With r2SCAN meta-GGA, we obtain for P segregant at the Ta-terminated Cu(111)/WC-type TaN(0001) coincidence interface (substitution at the most compressed Cu site, coverage one solute per 0.66 nm², 4 and 3 surface cells matched, relative rotation 30°, TaN strained -0.6% and -0.6%) (remark: not checked against measurements; an idealized interface, with no sites tried inside the TaN) a segregation energy ΔE_seg from a bulk Cu substitutional site (negative if bound) of -0.02 eV.

Calculations on S-doped Σ9 (114)[1-10] symmetric tilt grain boundary of fcc Cu (area per solute atom of 1.08 nm²) with r2SCAN meta-GGA (remark: this method missed its lab check) yield a min E_seg vs. substitutional solute in bulk Cu (E_seg < 0: segregation favored) of -0.51 eV.

Calculations on Mg-segregated Cu(111)/Ti(0001) coincidence interface (substituting on the most open Cu site, one solute atom per 0.66 nm², matched at 4:3 surface cells, rotated by 30°, Ti strained by -0.6% and -0.6%) with r2SCAN meta-GGA (remark: not checked against measurements; an idealized interface, with no sites tried inside the Ti) yield a segregation energy ΔE_seg from a bulk Cu substitutional site (negative if bound) of 0.20 eV.

With r2SCAN meta-GGA, we obtain for Zr at the coincidence interface of Cu(111) with bcc Ta(110) (1 solute per 0.78 nm², 14:10 surface unit cell match, twist angle 10.2°, Ta strain 3.1% and -2.7%) (remark: not checked against measurements; an idealized interface, with no sites tried inside the Ta) a min E_seg vs. substitutional solute in bulk Cu (E_seg < 0: segregation favored) of -0.43 eV.

Calculations on interfacial Mn at coincident Cu(001)/TiN(001) (solute at the most open of the Cu sites, 0.83 nm² of interface per solute, matching 13:9 surface unit cells, rotated 33.7°, TiN at 1.5% and 1.5% strain) with r2SCAN meta-GGA (remark: not checked against measurements; an idealized interface, with no sites tried inside the TiN) yield a segregation energy ΔE_seg from a bulk Cu substitutional site (negative if bound) of -0.46 eV.

Calculations on Si at the coincidence boundary between Cu (111) and 3C-SiC (-1-1-1) terminated by C (substitution at the most compressed Cu site, coverage one solute per 0.72 nm², 13 and 9 surface cells matched, relative rotation 13.9°, SiC strained -1.4% and -1.4%) with r2SCAN meta-GGA (remark: not checked against measurements; an idealized interface, with no sites tried inside the SiC) yield a segregation energy ΔE_seg from a bulk Cu substitutional site (negative if bound) of -0.56 eV.

Calculations on Si at the coincidence-site-lattice (CSL) interface of Cu(111) and trigonal Ta2N(0001) with Ta termination (1 solute per 0.72 nm², 13:9 surface unit cell match, twist angle 13.9°, Ta2N strain -1.2% and -1.2%) with r2SCAN meta-GGA (remark: not checked against measurements; an idealized interface, with no sites tried inside the Ta2N) yield a min E_seg vs. substitutional solute in bulk Cu (E_seg < 0: segregation favored) of -0.45 eV.

Calculations on Mo at the Cu/β-Si3N4 coincidence phase boundary, (111) plane of Cu against (0001) plane of β-Si3N4 (substitution at the most compressed Cu site, coverage one solute per 0.50 nm², 9 and 1 surface cells matched, relative rotation 0°, Si3N4 strained -0.3% and -0.3%) with r2SCAN meta-GGA (remark: not checked against measurements; an idealized interface, with no sites tried inside the Si3N4) yield a segregation energy ΔE_seg from a bulk Cu substitutional site (negative if bound) of 0.09 eV.